Computed values

Compound	Space group	Functional	Result
BaAg$_{2}$In$_{2}$ intermetallic	Pnma	r2SCAN	Ba 5p electron count per atom (filled states) 6.0; E$_{F}$-referenced center of mass of the occupied Ba 5p partial DOS -13.85 eV; Ag 4d electron count per atom (filled states) 9.8; E$_{F}$-referenced center of mass of the occupied Ag 4d partial DOS -4.99 eV; In 5s electron count per atom (filled states) 1.4; E$_{F}$-referenced center of mass of the occupied In 5s partial DOS -5.28 eV
copper silicide (Cu$_{3}$Si)	I4/mmm	r2SCAN	Cu 3d electron count per atom (filled states) 9.7; E$_{F}$-referenced center of mass of the occupied Cu 3d partial DOS -3.78 eV; Si 3p electron count per atom (filled states) 3.4; E$_{F}$-referenced center of mass of the occupied Si 3p partial DOS -4.56 eV
Ti$_{6}$Rh$_{5}$Au intermetallic	Immm	r2SCAN	Ti 3d electron count per atom (filled states) 2.8; E$_{F}$-referenced center of mass of the occupied Ti 3d partial DOS -2.22 eV; Rh 4d electron count per atom (filled states) 8.3; E$_{F}$-referenced center of mass of the occupied Rh 4d partial DOS -3.22 eV; Au 5d electron count per atom (filled states) 9.5; E$_{F}$-referenced center of mass of the occupied Au 5d partial DOS -5.80 eV
MnLiTeO$_{6}$	P312	r2SCAN	O 2p electron count per atom (filled states) 4.9; E$_{F}$-referenced center of mass of the occupied O 2p partial DOS -2.66 eV
SrPb$_{3}$ intermetallic	Pm$\bar{3}$m	r2SCAN	Pb 6s electron count per atom (filled states) 1.8; E$_{F}$-referenced center of mass of the occupied Pb 6s partial DOS -8.55 eV; Pb 6p electron count per atom (filled states) 2.6; E$_{F}$-referenced center of mass of the occupied Pb 6p partial DOS -2.22 eV
Sc$_{6}$Ti$_{7}$Ni$_{16}$ intermetallic	Fm$\bar{3}$m	r2SCAN	Sc 3d electron count per atom (filled states) 1.8; E$_{F}$-referenced center of mass of the occupied Sc 3d partial DOS -1.80 eV; Ti 3d electron count per atom (filled states) 3.0; E$_{F}$-referenced center of mass of the occupied Ti 3d partial DOS -2.21 eV; Ni 3d electron count per atom (filled states) 8.8; E$_{F}$-referenced center of mass of the occupied Ni 3d partial DOS -2.25 eV
barium copper chromium sulfide (BaCuCrS$_{3}$)	P2$_{1}$/m	r2SCAN	S 3p electron count per atom (filled states) 5.0; normalized first moment of the occupied S 3p projected density of states about the VBM -3.70 eV
CuCsCl$_{2}$F	I4/mmm	r2SCAN+U+rVV10	Cs 5p electron count per atom (filled states) 6.0; normalized first moment of the occupied Cs 5p projected density of states about the VBM -6.46 eV; Cu 3d electron count per atom (filled states) 9.3; normalized first moment of the occupied Cu 3d projected density of states about the VBM -4.03 eV; Cl 3p electron count per atom (filled states) 5.6; normalized first moment of the occupied Cl 3p projected density of states about the VBM -2.32 eV
YLaS$_{2}$F$_{2}$	P4mm	r2SCAN	La 5d electron count per atom (filled states) 1.5; normalized first moment of the occupied La 5d projected density of states about the VBM -3.65 eV; La 4f electron count per atom (filled states) 0.2; normalized first moment of the occupied La 4f projected density of states about the VBM -2.34 eV; Y 4d electron count per atom (filled states) 1.4; normalized first moment of the occupied Y 4d projected density of states about the VBM -3.54 eV
ScFe3Ge2	P6/mmm	r2SCAN	Sc 3d electron count per atom (filled states) 1.9; E$_{F}$-referenced center of mass of the occupied Sc 3d partial DOS -1.87 eV; Fe 3d electron count per atom (filled states) 6.8; E$_{F}$-referenced center of mass of the occupied Fe 3d partial DOS -2.64 eV; Ge 4s electron count per atom (filled states) 1.4; E$_{F}$-referenced center of mass of the occupied Ge 4s partial DOS -9.65 eV
Mg$_{3}$NiAg$_{2}$ intermetallic	P4/mmm	r2SCAN	Ni 3d electron count per atom (filled states) 9.1; E$_{F}$-referenced center of mass of the occupied Ni 3d partial DOS -1.65 eV; Ag 4d electron count per atom (filled states) 9.9; E$_{F}$-referenced center of mass of the occupied Ag 4d partial DOS -5.40 eV
C$_{12}$H$_{17}$NS	P2$_{1}$	r2SCAN+rVV10	C 2p electron count per atom (filled states) 2.9; normalized first moment of the occupied C 2p projected density of states about the VBM -4.91 eV; H 1s electron count per atom (filled states) 0.7; normalized first moment of the occupied H 1s projected density of states about the VBM -5.24 eV; N 2p electron count per atom (filled states) 3.8; normalized first moment of the occupied N 2p projected density of states about the VBM -4.68 eV